Computed values

At the PBEsol ΔSCF on r²SCAN+rVV10 geometries level, a surface Ru atom (bonded to 6 Al and 4 Ru, and to N of the adsorbate; 0.2 Å above the adsorbate-free surface's top heavy atom) beside reacted SiH(NMe2)3 (split into C6H18N3Si (on Ru) and H (on Ru)) on bare RuAl(110) surface (at a coverage of 1.00/nm²) (remark: its lab check passed, but had no case like this; other products may be lower) shows a Ru 3d5/2 chemical shift referenced to the substrate's own Ru 3d5/2 line of 0.23 eV.